Calculated properties

crystal; symmetry; case; functional; remark; result; experiment
Ir₂PdZn₆; P3̄1m, no. 162; 193Ir Mössbauer effect; DFT (r2SCAN); -; "quadrupole splitting (Ir) -4.24 mm/s; field gradient Vzz (Ir) -27.5 ×10²¹ V/m²; field gradient's asymmetry (Ir) 0.00"; -
IrB; P6̄m2, no. 187; 193Ir Mössbauer effect; DFT (r2SCAN); -; "quadrupole splitting (Ir) -3.31 mm/s; field gradient Vzz (Ir) -21.5 ×10²¹ V/m²; field gradient's asymmetry (Ir) 0.00"; -
LiAlB₂O₅; C2/c, no. 15; at 300 K; DFT (r2SCAN); -; "lattice thermal conductivity 3.0 W/(m K); isotopically pure lattice thermal conductivity 3.1 W/(m K); lattice thermal conductivity in 100 nm grains 2.5 W/(m K); lattice thermal diffusivity 1.4 mm²/s; heat capacity weighted anharmonic linewidth percent of frequency 2.5"; -
BaSrCa₂Zn; P4/mmm, no. 123; -; DFT (r2SCAN); -; "field gradient Vzz (Ba) -1.31 ×10²¹ V/m²; field gradient's asymmetry (Ba) 0.00; quadrupole coupling size (Ba) 7.50 MHz; highest NQR line (Ba) 3.75 MHz"; -
BiMnS2Cl; Pnma; -; DFT (r2SCAN); -; Curie Weiss temperature -111 K; -
TiPd₂Au₂; C2/m, no. 12; 197Au Mössbauer effect; DFT (r2SCAN); -; "quadrupole splitting (Au) -0.73 mm/s; field gradient Vzz (Au) -6.77 ×10²¹ V/m²; field gradient's asymmetry (Au) 0.26"; -
LiTaO₂; P6₃/mmc, no. 194; -; r²SCAN + spin-orbit coupling; -; undoped carriers of each sign (900 K) 1.2e+15 per cm³; -
Y2CoRhAl; Imm2; -; r²SCAN + spin-orbit coupling; -; "magnetic anisotropy constant 0.023 MJ/m³; magnetic anisotropy energy 0.014 meV per magnetic atom"; -
TiN(001)/Y-terminated YB₂(0001) stack; -; -; r²SCAN+rVV10; this method failed its lab check; contact angle 66 degrees; -
Y2SiI2; P-3m1; -; r²SCAN+rVV10 shifted to the HSE06 gap; -; direct absorption at 589 nm 30 per μm; -
Ti₃Fe₄Ga; P4/mmm, no. 123; -; DFT (r2SCAN); -; universal anisotropy index 0.20; -
Rb4LiCu3F12; I4/mmm; -; r²SCAN shifted to the HSE06 gap; -; direct absorption at 589 nm 45 per μm; -
Zn₄TeSe₃; R3m, no. 160; Te self-interstitial, in the growth that favours it most; r²SCAN+rVV10 with HSE06 band edges; further charges may be stable; formation energy with Fermi level in mid gap 2.72 eV; -
LaIrZn₂; R3m, no. 160; 193Ir Mössbauer effect; DFT (r2SCAN); -; "quadrupole splitting (Ir) 3.96 mm/s; field gradient Vzz (Ir) 25.7 ×10²¹ V/m²; field gradient's asymmetry (Ir) 0.00"; -
BiCuOSe; P4/nmm, no. 129; on the r2SCAN structure; G0W0@PBE; -; computed band gap 1.02 eV; band gap 0.8 eV (ZrSiCuAs type, approximate)
tetragonal BaTiO₃; P4mm, no. 99; O self-interstitial, in the growth that favours it most; r²SCAN with HSE06 band edges; By its imaginary polar vibration the perfect crystal would distort at 0 K, and these numbers are for the undistorted form; formation energy with Fermi level in mid gap 2.87 eV; -